Calculated properties

1. OH-terminated amorphous SiO₂ (4.1 OH nm⁻²), reaction OH* + Hacac → acac* + H2O (Hacac = acetylacetone (enol)), A = 1.45 nm², P = 10 Pa: transition-state theory on ωB97M-V//r2SCAN+rVV10 (remark: not checked against measurements; one patch of a glass that a learned potential made; the slab has a lower form) Arrhenius desorption energy E_des of the gaseous product, T = 250 °C 0.37 eV, decadic logarithm of the rate constant for release of the gaseous product from the surface in s⁻¹ at 250 °C 12.5